NBrCl [#2] (biaxially strained by +0.8% in the (100) plane) was studied in rVV10, where its strain energy per atom equals 0.162 meV atom⁻¹ and its half-trace of the in-plane stress tensor (compression negative) equals 0.119 GPa.
Within DFT-PBEsol, ScAlN2 [P3m1] (-2.4% biaxial strain in the (0001) plane) is found to have a strain energy per atom of 11.33 meV atom⁻¹ and a half-trace of the in-plane stress tensor (compression negative) of -6.411 GPa.
Within r²SCAN+D3(BJ), CsRbHOCl [#1] (biaxially strained by -0.75% in the (001) plane) is found to have a strain energy per atom of 0.383 meV atom⁻¹ and a half-trace of the in-plane stress tensor (compression negative) of -0.283 GPa.
Within r²SCAN+rVV10, CsCdTlCl$_6$ [#149] (+1.5% (0001) biaxial strain, out-of-plane dimension fixed) is found to have a strain energy per atom of 2.245 meV atom⁻¹ and a half-trace of the in-plane stress tensor (compression negative) of 0.688 GPa.
Within r²SCAN+D3(BJ)-ATM, Ca$_2$In$_2$S$_5$ [#164] (biaxially strained by +0.8% in the (0001) plane) is found to have a strain energy per atom of 0.981 meV atom⁻¹ and a half-trace of the in-plane stress tensor (compression negative) of 0.776 GPa.
Within vdW-DF2, zinc blende cadmium sulfide [#216] (+1.5% strain applied along the [111] axis) is found to have a strain energy per atom of 0.985 meV atom⁻¹ and a σ$_{uniaxial}$ (tensile > 0) of 0.869 GPa.
Within PET-OMat-S (machine-learned potential), InGeGaTe$_3$ [#107] (biaxially strained by -1% in the (100) plane) is found to have a strain energy per atom of 1.040 meV atom⁻¹ and a half-trace of the in-plane stress tensor (compression negative) of -0.566 GPa.
NaTl$_3$Br$_4$ [#65] (+3% strain applied along the [010] axis) was studied in MACE-MPA-0 (machine-learned potential), where its strain energy per atom equals 2.905 meV atom⁻¹ and its σ$_{uniaxial}$ (tensile > 0) equals 0.795 GPa.
zinc blende ZnS (sheared by +4.5% between the [110] and [001] axes) was studied in SevenNet-0+D3(BJ) (machine-learned potential), where its strain energy per atom equals 5.222 meV atom⁻¹ and its shear stress σ$_s$ equals 1.909 GPa.
SnSi$_3$ [#156] (-1% strain applied along the [0001] axis) was studied in DFT-PBEsol, where its strain energy per atom equals 1.201 meV atom⁻¹ and its σ$_{uniaxial}$ (tensile > 0) equals -1.627 GPa.
Cd$_5$HgSe$_4$Te$_2$ [#156] (+1.5% strain applied along the [11$\bar{2}$0] axis) was studied in rev-vdW-DF2, where its strain energy per atom equals 0.597 meV atom⁻¹ and its σ$_{uniaxial}$ (tensile > 0) equals 0.440 GPa.
MgCd$_3$S$_4$ [#156] (+3% strain applied along the [0001] axis) was studied in DFT (LDA), where its strain energy per atom equals 4.376 meV atom⁻¹ and its σ$_{uniaxial}$ (tensile > 0) equals 2.139 GPa.